First-principles data

- Li2InAlSe4 (space group I-42m), neutral Al-on-In antisite, 40-atom cell, from the pure elements: r2SCAN+rVV10 E_form -0.73 eV
- Zn₂Rh₄TiGe (space group P4/mmm), neutral Zn vacancy (V(Zn)) (site 1 of 2), supercell size: 32 atoms, reference: pure elements: PBEsol E_form 0.85 eV
- CsNaHgTe2 (space group I-4m2), neutral Te-on-Hg antisite, 45-atom cell, from the pure elements: LDA (remark: doubtful: it includes the strain energy of another functional's geometry) E_form 1.02 eV
- Au4AgZn2Al (space group R-3m), neutral Zn-on-Ag antisite, 32-atom cell, from the pure elements: BEEF-vdW (remark: doubtful: it includes the strain energy of another functional's geometry) E_form -0.32 eV
- Ga₆Au₃Sr₂ (space group P31m), neutral Au interstitial (Auᵢ), supercell size: 33 atoms, reference: pure elements: LDA (remark: doubtful: it includes the strain energy of another functional's geometry) E_form 0.23 eV
- InB₄Sb₅ (space group Cm), neutral B vacancy (V(B)) (site 2 of 2), supercell size: 30 atoms, reference: pure elements: LDA (remark: doubtful: it includes the strain energy of another functional's geometry) E_form 0.26 eV
- Hf₃S₃Se₂Te, neutral Hf vacancy (V(Hf)) (next to 5 S and 1 Se) in a sheet, supercell size: 27 atoms, reference: pure elements: PBEsol E_form 6.13 eV
- V₃ScB₈ (space group P6/mmm), neutral B vacancy (Vac(B)) (site 1 of 2), supercell size: 48 atoms, reference: pure elements: PET-MAD-S 1.6 (machine-learned potential) E_form 2.42 eV